First-principles data

r²SCAN+rVV10 run on adsorbate-free β-Ga2O3(010), reaction H2 → H* + H* (dissociative adsorption), cell cross-section 1.37 nm² parallel to the surface finished: transition-state interatomic distance of the H–O bond made in the reaction = 1.59 Å, transition-state interatomic distance of the H–Ga bond made in the reaction = 1.86 Å, transition-state interatomic distance of the H–H bond broken in the reaction = 0.84 Å, lower bound on the imaginary frequency of the transition state = 301 cm-1
r²SCAN+rVV10 run on (0001) surface of β-Si3N4 covered by 6.0 NH2 and 6.0 NH per nm², reaction N-H* + Cu(hfac)2 → N-Cu(hfac)* + Hhfac (first ligand exchange), cell cross-section 1.50 nm² parallel to the surface finished: transition-state interatomic distance of the H–O bond made in the reaction = 1.02 Å, transition-state interatomic distance of the Cu–N bond made in the reaction = 1.83 Å, TS bond length of the N–H bond that is cleaved = 1.74 Å, R(Cu-O) in the transition-state geometry, shorter of the two bonds broken = 2.28 Å, transition-state interatomic distance of the Cu–O bond broken in the reaction, larger of two values = 3.20 Å, lower bound on the imaginary frequency of the transition state = 68 cm-1
r²SCAN+rVV10 run on hydroxylated bixbyite In2O3(111) surface with a bridging OH density of 3.4 nm⁻², reaction O-H* + O-In(acac)2* → (O)2In(acac)* + Hacac (later ligand exchange; following O-H* + In(acac)3 → O-In(acac)2* + Hacac; the grafted In is bonded to one O and one OH of the surface), cell cross-section 1.78 nm² parallel to the surface finished: transition-state interatomic distance of the H–O bond made in the reaction = 1.06 Å, transition-state interatomic distance of the In–O bond made in the reaction = 2.27 Å, TS bond length of the O–H bond that is cleaved = 1.53 Å, R(In-O) in the transition-state geometry, shorter of the two bonds broken = 2.45 Å, transition-state interatomic distance of the In–O bond broken in the reaction, larger of two values = 5.03 Å, lower bound on the imaginary frequency of the transition state = 363 cm-1
r²SCAN+rVV10 run on OH-terminated anatase TiO2(001) with 4.7 terminal OH groups per nm², reaction OH* + NH3 → NH2* + H2O (surface group's replacement), cell cross-section 1.28 nm² parallel to the surface finished: transition-state interatomic distance of the H–O bond made in the reaction = 1.01 Å, transition-state interatomic distance of the Ti–N bond made in the reaction = 1.94 Å, TS bond length of the N–H bond that is cleaved = 1.72 Å, TS bond length of the Ti–O bond that is cleaved = 2.47 Å, lower bound on the imaginary frequency of the transition state = 129 cm-1